Compound; Case; Method; Mean nearest-neighbour (NN) spacing [Å]; out-of-plane distance between the outermost atoms [Å]; a [Å]; avg. NN distance at the In site (6 neighbors) [Å]
InSbSe₂Te; nanosheet; GGA-PBEsol; 2.805; 6.806; 4.077; 2.886